Calculations on Mg on C's site next to a vacancy of C in C [Fd-3m] (charge -1, spin 3/2, about C2h symmetry, nucleus: C with 4 C at 1.49 to 1.55 Å, 1.49 Å from the atom with the most spin, mean of 4 alike) with PBEsol on HSE06 geometries (remark: the ground state is unsure; not a gapped ground state in this method) yield a ¹³C Fermi contact term a of -3.86 MHz, a b(¹³C) (where A∥ = a + 2b) of 0.44 MHz and a spin-up minus spin-down electron count in the atom's Voronoi cell of 0.001 electrons.
With PBEsol on HSE06 geometries, we obtain for a vanadium dopant on a Si site in 3C-silicon carbide [F4̄3m, #216] (3C polytype, charge 0, spin 1/2, about D2d symmetry, nucleus: C with 4 Si at 1.88 to 1.89 Å, 4.76 Å from the atom with the most spin, mean of 8 alike) (remark: not a gapped ground state in this method) a ¹³C Fermi contact term a of 4.24 MHz, a b(¹³C) (where A∥ = a + 2b) of 0.12 MHz and a spin-up minus spin-down electron count in the atom's Voronoi cell of 0.001 electrons.